DFT results

| compound | symmetry | case | method | result |
|---|---|---|---|---|
| ZnAl₆SiN₈ | Pm | biaxial ε∥ = +1.5%, (010) plane | GGA-PBE | softest optical mode frequency at q = 0 (negative if unstable) 165.6 cm^-1; orientationally averaged electronic relative permittivity εr,∞ 4.796 |
| In₃P₂As | I4̄m2 | - | GFN1-xTB (tight binding) | softest optical mode frequency at q = 0 (negative if unstable) 36.90 cm^-1 |
| SrPbBr₄ | P4/nmm | - | vdW-DF-C09 | softest optical mode frequency at q = 0 (negative if unstable) -38.62 cm^-1 |
| Mg2CdZn5Te8 | R3m | - | PET-OMat-S (machine-learned potential) | softest optical mode frequency at q = 0 (negative if unstable) 16.49 cm^-1 |